First-principles data

Compound, Space group, Theory, Result
WMnIr2, P4/mmm, r2SCAN meta-GGA, ⟨V_Bader⟩(W) 13.1 Å³; ⟨V_Bader⟩(Mn) 9.7 Å³; ⟨V_Bader⟩(Ir) 16.8 Å³
Ga2AlCrSe6, C2/c, r2SCAN meta-GGA, 4p orbital population per Se atom (occupied states) 4.5; occupied Se 4p band center relative to the valence band maximum -2.90 eV
ZnCrF6, R-3, r²SCAN+U, principal component of the electric field gradient at the zinc site -0.49 ×10²¹ V/m²; electric field gradient asymmetry η at the zinc nucleus 0.00; magnitude of e²qQ/h at the Zn site 1.44 MHz; Zn NQR frequency ν_NQR (highest line) 0.432 MHz; principal component of the electric field gradient at the chromium site 10.5 ×10²¹ V/m²; electric field gradient asymmetry η at the chromium nucleus 0.00
Ag2MnAuCl8, P-1, r²SCAN+U, average QTAIM charge of Ag 0.71 e; average QTAIM charge of Mn 1.58 e; average QTAIM charge of Au 0.85 e; average QTAIM charge of Cl -0.48 e
Sr3Ag2Sb4, C2/m, r²SCAN+rVV10, C_abs/V of a small sphere in water (400–700 nm) 14 μm²/μm³; C_abs/V of a small sphere in water (700–1350 nm) 5.5 μm²/μm³
SrZr(PO4)2, P-1, r2SCAN meta-GGA, volume 13.1 A^3/atom
Mo2C, P-31m, r2SCAN meta-GGA, average QTAIM charge of Mo 0.79 e; average QTAIM charge of C -1.59 e
Mg3[BPO4(OH)3]2·6H2O, P-1, r²SCAN+rVV10, bulk elastic modulus 57 GPa
La2CuZnAl6, P4mm, r2SCAN meta-GGA, "perceptual lightness L* 81; colour parameter a* 0.00; CIELAB b* 2; CIE 1976 a,b chroma 2"
YPd2Al4, Pnma, r2SCAN meta-GGA, ε2 at 3 eV excluding the intraband (Drude) term 14; ε2 at 5 eV excluding the intraband (Drude) term 6.7
YFe2C2, Fddd, r2SCAN meta-GGA, D(EF) 0.61 per eV per atom
Y2IrTe, R-3m, r²SCAN+rVV10, distance between the nearest yttrium and iridium atoms 2.80 Å; distance between the nearest yttrium and tellurium atoms 3.16 Å